Calculated properties

beta-germanium nitride, neutral Ge vacancy (VGe), 28-atom host supercell, N-rich regime; r²SCAN (remark: doubtful: it includes the strain energy of another functional's geometry); ΔEf 9.01 eV
aluminum antimonide(110) surface, 6.5 Å thin film; HSEsol; EA 5.03 eV [experiment: electron affinity = 3.6 eV (single crystal, (110) face, 300 K)]
titanium monoboride (Pnma); LDA; DOS near EF (about ±0.2 eV) 0.519 states/eV per atom
indium arsenide, (110) thin film, ≈9-Å-thick layer; PBE+D4; EA 4.02 eV
zinc-blende silicon carbide(110) surface, hydrogen-terminated film, 10.9 Å thick; GGA-PBE; EA 3.26 eV
Ga4SbP3 (P-43m); GFN1-xTB (tight binding); atomic volume 23.9 Å3/atom
Y3Ti3Al2C2 (P4mm), neutral Ti self-interstitial (Ti_i), 30-atom supercell, elemental reference states; MACE-MPA-0 (machine-learned potential); ΔEf 0.23 eV
Al2AsSb (Cm); MACE-MPA-0 (machine-learned potential); atomic volume 26.3 Å3/atom
CsGa3 (I-4m2); GGA-PBE; calculated density 5.167 g/cc; average nearest-neighbor distance 2.885 Å; a-axis length 6.518 Å; lattice parameter c 15.53 Å; average bond length from Cs to its 16 closest atoms 3.853 Å [experiment: a = 6.39 Å (Ga3Rb type)]
WMoS4 (P-6m2), neutral W self-interstitial (W_i), 24-atom supercell, elemental reference states; SCAN (remark: doubtful: it includes the strain energy of another functional's geometry); ΔEf 3.37 eV
ScAl3O6 (R3), Co-for-Sc substitution (CoSc), 1-in-4 replacement; GGA-PBEsol; computed widest DOS gap near the Fermi level EF 2.349 eV; computed HOMO-LUMO gap 1.590 eV
CuPt-type InGaAs2(11-20) surface, 4.2 Å thin film; MS2; valence band maximum below the vacuum level 5.35 eV